Computed values

Ti$_{4}$N$_{3}$ in Cmmm, -1.5% uniaxial strain along [010]
functional: GFN1-xTB (tight binding)
energy relative to the unstrained cell: 1.399 meV/atom
uniaxial stress, positive in tension: -2.018 GPa

tiemannite (mercury(II) selenide), -2% biaxial strain in the (111) plane
functional: PBEsol
energy relative to the unstrained cell: 6.104 meV/atom
mean in-plane stress, positive in tension: -1.660 GPa

Cd2HgZnSe3S in Pmm2, +2.4% biaxial strain in the (001) plane
functional: PET-MAD-S 1.6 (machine-learned potential)
energy relative to the unstrained cell: 4.332 meV/atom
mean in-plane stress, positive in tension: 1.050 GPa

NbAs$_{2}$ (niobium diarsenide) in C2/m, +1.5% biaxial strain in the (001) plane, other dimensions held
functional: optB86b-vdW
energy relative to the unstrained cell: 7.942 meV/atom
mean in-plane stress, positive in tension: 4.555 GPa

TaRu$_{5}$Si$_{4}$ in P4/mmm, +1.5% biaxial strain in the (110) plane
functional: SevenNet-0 (machine-learned potential)
energy relative to the unstrained cell: 4.906 meV/atom
mean in-plane stress, positive in tension: 3.781 GPa

Pb$_{4}$CdSTe$_{4}$ in R-3m, -0.8% biaxial strain in the (0001) plane
functional: r2SCAN
energy relative to the unstrained cell: 0.878 meV/atom
mean in-plane stress, positive in tension: -0.559 GPa

Fr$_{5}$CuO$_{2}$Po in P4/mmm, +1% uniaxial strain along [110]
functional: r2SCAN+rVV10
energy relative to the unstrained cell: 0.282 meV/atom
uniaxial stress, positive in tension: 0.217 GPa

Al4As3Sb in Pmm2, +1% biaxial strain in the (001) plane, other dimensions held
functional: r2SCAN
energy relative to the unstrained cell: 2.361 meV/atom
mean in-plane stress, positive in tension: 1.525 GPa

Cs$_{2}$AgAuTe$_{2}$ in P-6m2, +1% uniaxial strain along [0001], other dimensions held
functional: LDA
energy relative to the unstrained cell: 0.382 meV/atom
uniaxial stress, positive in tension: 0.370 GPa

Zn$_{6}$S$_{3}$Se$_{2}$Te in P3m1, +1.5% biaxial strain in the (0001) plane, other dimensions held
functional: PBEsol
energy relative to the unstrained cell: 4.594 meV/atom
mean in-plane stress, positive in tension: 2.195 GPa

Sn3TeSe5 in R3, -1.5% biaxial strain in the (0001) plane
functional: rVV10
energy relative to the unstrained cell: 3.510 meV/atom
mean in-plane stress, positive in tension: -1.379 GPa

MgCO3 in P321, -1% uniaxial strain along [0001]
functional: r2SCAN
energy relative to the unstrained cell: 0.584 meV/atom
uniaxial stress, positive in tension: -1.590 GPa

SiGe in Fmmm, -1% biaxial strain in the (001) plane
functional: GFN1-xTB (tight binding)
energy relative to the unstrained cell: 1.780 meV/atom
mean in-plane stress, positive in tension: -1.179 GPa

zircon-type bismuth vanadium tetraoxide, +2.25% biaxial strain in the (001) plane, other dimensions held
functional: r2SCAN
energy relative to the unstrained cell: 10.30 meV/atom
mean in-plane stress, positive in tension: 4.739 GPa

CdZn$_{4}$Se$_{4}$Te in R3m, +1.6% biaxial strain in the (11-20) plane
functional: SOGGA
energy relative to the unstrained cell: 3.591 meV/atom
mean in-plane stress, positive in tension: 1.610 GPa

CaY$_{2}$SnO$_{6}$ in R3, +3% biaxial strain in the (10-10) plane
functional: r2SCAN
energy relative to the unstrained cell: 16.12 meV/atom
mean in-plane stress, positive in tension: 6.094 GPa

Mg2CdZnTe4 in Pmm2, +2.25% shear strain between [010] and [100]
functional: PET-OMAD-S (machine-learned potential)
energy relative to the unstrained cell: 0.414 meV/atom
shear stress: 0.186 GPa

PbCd$_{3}$S$_{4}$ in Cm, +3% biaxial strain in the (100) plane
functional: PBEsol
energy relative to the unstrained cell: 9.626 meV/atom
mean in-plane stress, positive in tension: 1.877 GPa

tetragonal AISe, -4.5% uniaxial strain along [110]
functional: PET-OMAD-S (machine-learned potential)
energy relative to the unstrained cell: 6.981 meV/atom
uniaxial stress, positive in tension: -1.754 GPa

Pb$_{2}$SnSe$_{2}$Te in P-3m1, +3% biaxial strain in the (10-10) plane
functional: rev-vdW-DF2
energy relative to the unstrained cell: 12.45 meV/atom
mean in-plane stress, positive in tension: 2.033 GPa

Ga2AsSb in P3m1, -1.2% uniaxial strain along [11-20]
functional: MS1
energy relative to the unstrained cell: 0.555 meV/atom
uniaxial stress, positive in tension: -1.218 GPa

In$_{6}$NP$_{4}$As in R3, -2% biaxial strain in the (0001) plane
functional: SevenNet-l3i5+D3(BJ) (machine-learned potential)
energy relative to the unstrained cell: 6.851 meV/atom
mean in-plane stress, positive in tension: -2.349 GPa

ordered Sc$_{0.75}$In$_{0.25}$N in Pmmm, -2.4% biaxial strain in the (010) plane
functional: r2SCAN
energy relative to the unstrained cell: 19.43 meV/atom
mean in-plane stress, positive in tension: -11.39 GPa

CoPt$_{3}$ in Pm-3m, +3% biaxial strain in the (001) plane, other dimensions held
functional: PET-OMat-S (machine-learned potential)
energy relative to the unstrained cell: 35.98 meV/atom
mean in-plane stress, positive in tension: 12.32 GPa

SrZn$_{2}$F$_{6}$ in C2/m, -2.4% biaxial strain in the (001) plane
functional: vdW-DF-cx
energy relative to the unstrained cell: 5.085 meV/atom
mean in-plane stress, positive in tension: -2.336 GPa

ordered Al$_{0.25}$In$_{0.75}$P in P-43m, -1% uniaxial strain along [111]
functional: r2SCAN
energy relative to the unstrained cell: 0.932 meV/atom
uniaxial stress, positive in tension: -1.222 GPa

InGa$_{2}$AlAs$_{4}$ in Pmm2, +0.8% biaxial strain in the (100) plane
functional: SOGGA
energy relative to the unstrained cell: 1.244 meV/atom
mean in-plane stress, positive in tension: 1.104 GPa

thortveitite-type Sc2Ge2O7 in C2/m, -3% biaxial strain in the (100) plane
functional: rigid-ion Morse (force field)
energy relative to the unstrained cell: 18.83 meV/atom
mean in-plane stress, positive in tension: -8.076 GPa

NiAs-type baria in P6$_{3}$/mmc, -1% biaxial strain in the (11-20) plane
functional: r2SCAN
energy relative to the unstrained cell: 1.708 meV/atom
mean in-plane stress, positive in tension: -1.330 GPa

TaNi5 in P-62m, -4.5% uniaxial strain along [0001]
functional: MACE-MPA-0 (machine-learned potential)
energy relative to the unstrained cell: 22.23 meV/atom
uniaxial stress, positive in tension: -13.28 GPa

rhombohedral perovskite lanthanum aluminium oxide, +0.75% shear strain between [1-100] and [11-20]
functional: r2SCAN+SOC
remark: doubtful: the cell may not be fully relaxed
energy relative to the unstrained cell: 0.194 meV/atom
shear stress: 0.834 GPa

Ga$_{2}$Al$_{2}$As$_{3}$Sb in Cmm2, +1% uniaxial strain along [010]
functional: GFN1-xTB (tight binding)
energy relative to the unstrained cell: 0.489 meV/atom
uniaxial stress, positive in tension: 0.672 GPa